DFT results

CoAu2CuBi2 (space group C2/m); DFT (PBEsol); average nearest-neighbor distance at the 9-coordinate Bi site: 2.939 Å